Calculated properties

According to r²SCAN shifted to the HSE06 gap, CsAgBe₂F₆ (space group No. 15) has a direct absorption edge (α = 1 μm⁻¹) of 6.98 eV, a calculated absorption threshold measured from the band-gap energy of 1.59 eV, a direct absorption edge (α = 10 μm⁻¹) of 8.47 eV, a direct absorption coefficient at 589 nm of 0.00 per μm and an ideal solar cell efficiency for a 0.5 μm thick absorber with direct absorption only of 0.0 %.

According to r²SCAN+U, TlLa₂NiO₆ (space group No. 14) has a per-atom electron population of the occupied La(4f) states of 0.2, a centroid of the occupied La 4f PDOS (E_VBM = 0) of -2.17 eV, a per-atom electron population of the occupied Ni(3d) states of 8.0, a centroid of the occupied Ni 3d PDOS (E_VBM = 0) of -3.60 eV, a per-atom electron population of the occupied O(2p) states of 4.9 and a centroid of the occupied O 2p PDOS (E_VBM = 0) of -2.51 eV.

At the r²SCAN level, Sc3IrIn3Si2 (space group P-62m) shows a wavelength at the reflectance minimum of 530 nm and a R at the reflectance dip of 45 %.

At the r²SCAN level, Y2Ti2O7 (space group Cmc21) shows a ΔE(VB1–VB2) of 0.00 eV.